{"formula": "La4CeN5", "sg": "I4", "xc": "DFT-r2SCAN", "resistivity times mean free path along worst axis [×10⁻¹⁶ Ω m²]": 35.9}
{"formula": "trigonal Ca2 Ru1 Zn6", "sg": "P-3m1", "xc": "DFT-r2SCAN", "quadrupole coupling size (Ru) [MHz]": 12.8, "highest NQR line (Ru) [MHz]": 3.83, "field gradient Vzz (Zn) [×10²¹ V/m²]": -4.46, "field gradient's asymmetry (Zn)": 0.05, "quadrupole coupling size (Zn) [MHz]": 13.2, "highest NQR line (Zn) [MHz]": 3.95}